DFT results

CuBC4N4 (space group P-43m, no. 215), indium incorporated on the copper sublattice, 1 in 4 / DFT (PBEsol) (remark: doubtful: the result may have an error that comes from the set-up or the analysis) / highest spin moment of any atom 0.070 Bohr magnetons
Pt2GeSi (space group Pmma) / SevenNet-l3i5 (machine-learned potential) (remark: without LO-TO splitting) / maximum zone-center phonon frequency (no LO-TO splitting) 294 cm-1
Fe (space group P6/mmm, no. 191) / PBEsol+SOC / near-Fermi-level density of states (DOS, window half-width ≈ 0.2 eV) 1.758 states/eV per atom / highest spin moment of any atom 0.014 Bohr magnetons; vs lab value: Fe (fcc, Fm-3m): ordered moment = 0.7 μB (for Fe, metastable fcc phase)
TaNbC2 (space group R3m, no. 160) / DFT (PBEsol) / bulk elastic modulus 321 GPa
Sr3AsSb (space group Pmmn) / r2SCAN+D3(BJ) / calculated band gap 1.23 eV
wurtzite AlN, antimony incorporated on the aluminum sublattice, 1 in 36 / HISS / calculated max. energy gap near E_F 3.695 eV / calculated energy gap between occupied and unoccupied states 3.695 eV; vs lab value: undoped AlN (hexagonal, P63mc): band gap = 6.0 eV
BaNi2SnSb (space group P4/nmm), (100) surface, 9.0 Å film / r2SCAN+rVV10 (remark: doubtful) / near-Fermi-level density of states (DOS, window half-width ≈ 0.2 eV) 0.813 states/eV per atom
Ti3Nb2Al2 (space group R-3m, no. 166) / r2SCAN meta-GGA / volume 17.0 Å^3/atom
Mg2Sc3Cu (space group P4/mmm, no. 123), lead incorporated on the magnesium sublattice, 1 in 8 / DFT (PBEsol) / near-Fermi-level density of states (DOS, window half-width ≈ 0.4 eV) 0.986 states/eV per atom
Fe6Ga2B (space group P31m), neutral Fe-on-Ga antisite, 27-atom cell / HSE06 hybrid DFT / near-Fermi-level density of states (DOS, window half-width ≈ 0.4 eV) 0.272 states/eV per atom / near-E_F spin polarization -53.76 % / net spin magnetisation per cell 51.49 Bohr magnetons / highest spin moment of any atom 3.141 Bohr magnetons
ScInS2 (space group R-3m), Pb substituting for In, 1 in 7 / DFT (PBEsol) / calculated energy gap between occupied and unoccupied states 0.000 eV
Mg5LaAg4 (space group P4/mmm) / HSE06 hybrid DFT / calculated band gap 0.00 eV
MnCo8 (space group I4/mmm), (001) surface, 3.5 Å film / r2SCAN meta-GGA / net magnetization 2.15 Bohr magnetons per atom
SrI2 (space group R-3m, no. 166), freestanding sheet, 2 layers / HSE06+D3 / mean nearest-neighbor separation 3.295 Å / thickness between the outermost atoms 10.71 Å / mean interlayer distance 7.148 Å
Pt5Cu (space group C2/m, no. 12) / DFT (PBEsol) (remark: without LO-TO splitting) / maximum zone-center phonon frequency (no LO-TO splitting) 209 cm-1
Sn2S3Se (space group P3m1, no. 156), bismuth incorporated on the selenium sublattice (site 2 of 2), 25% Bi / rev-vdW-DF2 (remark: doubtful) / net spin magnetisation per cell 0.159 Bohr magnetons / highest spin moment of any atom 0.040 Bohr magnetons